* ZnAs in Pbca: HSE06 computed direct band gap 1.406 eV
* Mg<sub>2</sub>HfTiO<sub>6</sub> in R3, -0.75% [0001] uniaxial strain: HISS computed direct band gap 6.356 eV
* BiN<sub>2</sub>F<sub>5</sub> in Immm, [010], [100] shear strain component = +2.4%: HSEsol computed direct band gap 4.588 eV
* AlSbO<sub>4</sub> in P2/c, fixed AlVO<sub>4</sub> cell: HSE06 computed direct band gap 5.425 eV